the first transition state in the aqueous cleavage of the Ta-O bond of TaO(OH)2-OTaO(OH)2 (a cluster model of Ta2O5) by acetic acid (3 further explicit waters, etchant at 1 mol/L, a path on which the metal first binds the new group; at this point: Ta-O forms) was studied in ωB97M-V/SMD//B3LYP-D4, where its Ta-O Wiberg bond order (bond to the leaving group) equals 0.87, its intrinsic atomic orbital charge on the central Ta equals 1.97 e, its intrinsic atomic orbital charge on the leaving O equals -0.81 e and its Ta-O Wiberg bond order (forming bond) equals 0.04. the TaO(OH)2-OTaO(OH)2 cluster model of Ta2O5 at the first transition state of tantalum–oxygen bond scission by HF2⁻ in water (3 further explicit waters, etchant at 1 mol/L, a path on which the metal first binds the new group; at this point: Ta-F forms and H transfer) was studied in ωB97M-V/SMD//B3LYP-D4, where its Ta-O Wiberg bond order (bond to the leaving group) equals 0.89, its intrinsic atomic orbital charge on the central Ta equals 1.91 e, its intrinsic atomic orbital charge on the leaving O equals -0.82 e and its Ta-F Wiberg bond order (forming bond) equals 0.05. the first transition state for Ta-O bond cleavage by HF with H3O⁺ in the Ta2O5 cluster model TaO(OH)2-OTaO(OH)2 in water (3 further explicit waters, etchant at 1 mol/L, its parts already together, a path on which the metal first binds the new group; at this point: Ta-F forms) was studied in ωB97M-V/SMD//B3LYP-D4, where its Ta-O Wiberg bond order (bond to the leaving group) equals 1, its intrinsic atomic orbital charge on the central Ta equals 2.07 e, its intrinsic atomic orbital charge on the leaving O equals -0.78 e and its Ta-F Wiberg bond order (forming bond) equals 0.07. Within ωB97M-V/SMD//B3LYP-D4, the third transition state in the aqueous cleavage of the Ta-O bond of TaO(OH)2-OTaO(OH)2 (a cluster model of Ta2O5) by H2O2 (keeping its O-O bond) (3 further explicit waters, etchant at 1 mol/L, a path on which the metal first binds the new group; at this point: Ta-O forms and H transfer) is found to have a Ta-O Wiberg bond order (bond to the leaving group) of 0.96, an intrinsic atomic orbital charge on the central Ta of 2.01 e, an intrinsic atomic orbital charge on the leaving O of -0.81 e and a Ta-O Wiberg bond order (forming bond) of 0.23. Within ωB97M-V/SMD//B3LYP-D4, the fourth intermediate in the aqueous cleavage of the Ta-O bond of TaO(OH)2-OTaO(OH)2 (a cluster model of Ta2O5) by two HF (3 further explicit waters, etchant at 1 mol/L, its parts already together, a path on which the metal first binds the new group; at this point: with the bond whole and a new group other than water on the metal) is found to have a Ta-O Wiberg bond order (bond to the leaving group) of 0.46, an intrinsic atomic orbital charge on the central Ta of 2.07 e and an intrinsic atomic orbital charge on the leaving O of -0.81 e. the second intermediate along the pathway by which H2SO4 breaks the Ta–O bond of TaO(OH)2-OTaO(OH)2 (a cluster representing Ta2O5) in water (3 further explicit waters, etchant at 1 mol/L, its parts already together, a path on which the metal first binds the new group; at this point: with the bond whole and a new group other than water on the metal) was studied in ωB97M-V/SMD//B3LYP-D4, where its Ta-O Wiberg bond order (bond to the leaving group) equals 0.48, its intrinsic atomic orbital charge on the central Ta equals 2.01 e and its intrinsic atomic orbital charge on the leaving O equals -0.81 e. Within ωB97M-V/SMD//B3LYP-D4, the third intermediate in the aqueous cleavage of the Ta-O bond of TaO(OH)2-OTaO(OH)2 (a cluster model of Ta2O5) by two HF (3 further explicit waters, etchant at 1 mol/L, its parts already together, a path on which the metal first binds the new group; at this point: with the bond whole and a new group other than water on the metal) is found to have a Ta-O Wiberg bond order (bond to the leaving group) of 0.89, an intrinsic atomic orbital charge on the central Ta of 2.07 e and an intrinsic atomic orbital charge on the leaving O of -0.79 e. Within ωB97M-V/SMD//B3LYP-D4, TS1 (TaO(OH)2-OTaO(OH)2 + HBr, Ta–O cleavage, Ta2O5 cluster model, aq.) (3 further explicit waters, etchant at 1 mol/L, its parts already together, a path on which the metal first binds the new group; at this point: Ta-Br forms) is found to have a Ta-O Wiberg bond order (bond to the leaving group) of 0.52, an intrinsic atomic orbital charge on the central Ta of 1.96 e, an intrinsic atomic orbital charge on the leaving O of -0.80 e and a Ta-Br Wiberg bond order (forming bond) of 0.06.